Within r2SCAN+rVV10//rev-vdW-DF2, the reaction Ru(cymene)(tmm)* → Ru(cyclo[C(CH(CH3)2)CHCHC(CH2)CHCH])(tmm)* + H* on Ru(0001) precovered with 5.0 H per nm² (1.59 nm² cell, cymene: p-cymene, tmm: trimethylenemethane) (remark: the same calculation in rev-vdW-DF2 missed its lab check on clean surfaces' barriers; the search may have missed a lower arrangement of the layer) is found to have an activation barrier from the adsorbed reactant of 0.27 eV and an energy of the transition state less that on the clean surface, both relative to the gas of 0.11 eV.
Within optB88-vdW//rev-vdW-DF2, the surface reaction AlH(N(CH3)2)(ads) → Al(N(CH3)2)(ads) + H(ads) on RhAl(110) with Al/Rh termination (remark: the same calculation in rev-vdW-DF2 missed its lab check) is found to have an activation barrier from the adsorbed reactant of 0.04 eV.
Within rev-vdW-DF2, the reaction Ir(C2H4)2(acac)* → Ir(CH3C(O)CC(CH3)O)(C2H4)2* + H* on Ir(111) (acac: acetylacetonate) (remark: this method missed its lab check; it probably has a faster way to split) is found to have an activation barrier from the adsorbed reactant of 0.67 eV and an energy of the transition state relative to the gas-phase reactant of -1.81 eV.
Al(CH3)Br* dissociation to Al(CH3)* + Br* at the (110) surface of molybdenum was studied in rev-vdW-DF2 (remark: this method missed its lab check; a bond is so stretched that an adsorbate may be little more than its pieces), where its activation barrier from the adsorbed reactant equals 0.00 eV.
Within r2SCAN+rVV10//rev-vdW-DF2, Ni(CO)3(ads) → Ni(CO)2(ads) + CO(ads) on mixed-terminated (Al/Ni) NiAl(110) (remark: the same calculation in rev-vdW-DF2 missed its lab check) is found to have an activation barrier from the adsorbed reactant of 0.28 eV.
Within RPBE//rev-vdW-DF2, the reaction CHNH* → CH* + NH* on Al-terminated θ-CuAl2(001) is found to have an activation barrier from the adsorbed reactant of 1.03 eV.
the reaction RuCp2* → Ru(Cp)* + (Cp)* on Ru/Si-terminated CsCl-type RuSi(110) was studied in r2SCAN+rVV10//rev-vdW-DF2 (remark: the same calculation in rev-vdW-DF2 missed its lab check; the saddle is mainly another motion than the bond's breaking), where its activation barrier from the adsorbed reactant equals 2.26 eV and its energy of the transition state relative to the gas-phase reactant equals 1.52 eV.
Within rev-vdW-DF2, SiCl2OH_ads → SiClOH_ads + Cl_ads on silicon-terminated tetragonal WSi2(112) (remark: this method missed its lab check; the saddle is mainly another motion than the bond's breaking) is found to have an activation barrier from the adsorbed reactant of 0.28 eV.
PF* + * → F* + P* on Si-terminated Mo3Si(110), with * a surface site was studied in RPBE//rev-vdW-DF2, where its activation barrier from the adsorbed reactant equals 0.03 eV.
CH3C(C)CH2* dissociation to CH3C(C)CH* + H* at the (111) surface of nickel was studied in r2SCAN+rVV10//rev-vdW-DF2 (remark: the same calculation in rev-vdW-DF2 missed its lab check), where its activation barrier from the adsorbed reactant equals 0.57 eV.
the elementary step SiHF* → SiF* + H* at the Ni/Si-terminated (111) surface of NiSi was studied in optB88-vdW//rev-vdW-DF2 (remark: the same calculation in rev-vdW-DF2 missed its lab check; the surface itself rearranges), where its activation barrier from the adsorbed reactant equals 0.54 eV.
CHOH(ads) → CH(ads) + OH(ads) on mixed-terminated (N/Ti) TiN(100) was studied in r2SCAN+rVV10//rev-vdW-DF2 (remark: the same calculation in rev-vdW-DF2 missed its lab check), where its activation barrier from the adsorbed reactant equals 0.32 eV.
Within RPBE//rev-vdW-DF2, splitting of chemisorbed SiH2 into adsorbed SiH and a hydrogen adatom on Si-terminated C54-type TiSi2(111) (remark: the surface itself rearranges) is found to have an activation barrier from the adsorbed reactant of 0.54 eV.
the reaction Co(iPr-amd)* → Co* + iPr-amd* on Co/Si-terminated CoSi(100) (iPr-amd: N,N'-diisopropylacetamidinate) was studied in RPBE//rev-vdW-DF2 (remark: DFT didn't follow the whole path), where its activation barrier from the adsorbed reactant equals 1.19 eV.
Within rev-vdW-DF2, the dissociation step c-CH(SiI3)CHCHCHCH(ad) → c-C5H5(ad) + SiI3(ad) on the Si-terminated (011) face of MnP-structured RhSi (axis convention b < a < c) (remark: this method missed its lab check; a reactant or product has no intact minimum) is found to have an activation barrier from the adsorbed reactant of 1.03 eV and an energy of the transition state relative to the gas-phase reactant of -0.87 eV.
the elementary step CH2N* → HCN* + H* at the Al/Sc-terminated (111) surface of Al3Sc was studied in r2SCAN+rVV10//rev-vdW-DF2 (remark: the same calculation in rev-vdW-DF2 missed its lab check), where its activation barrier from the adsorbed reactant equals 1.00 eV.
the reaction SiClF2* → SiClF* + F* on Ni-terminated δ-Ni2Si(100) (axes b < a < c) was studied in rev-vdW-DF2 (remark: this method missed its lab check), where its activation barrier from the adsorbed reactant equals 1.02 eV.
the elementary step SiF4* + * → SiF3* + F* on NiSi2(111) with Si termination was studied in RPBE//rev-vdW-DF2, where its activation barrier from the adsorbed reactant equals 1.26 eV and its energy of the transition state relative to the gas-phase reactant equals 1.34 eV.
CH3CH2C* ⟶ CH3CHC* + H* at the Si-terminated (011) facet of PtSi (lattice constants b < a < c) was studied in optB88-vdW//rev-vdW-DF2 (remark: the same calculation in rev-vdW-DF2 missed its lab check; the surface itself rearranges), where its activation barrier from the adsorbed reactant equals 0.80 eV.